Calculated properties

At the r2SCAN+rVV10 level, a surface Ge atom (bonded to 3 Ge, and to Si of the adsorbate; 0.5 Å below the adsorbate-free surface's top heavy atom) beside reacted SiHCl3 (split into Cl2HSi (on Ge) and Cl (on Ge)) on clean Ge(100)-p(2×2) surface with asymmetric dimers (surface coverage 0.78 nm⁻²) (remark: other products may be lower) shows a min. Ge-Ge bond distance of 2.45 Å, a length of the longest germanium–germanium bond of 2.51 Å and a bond length between surface Ge and adsorbate Si of 2.36 Å.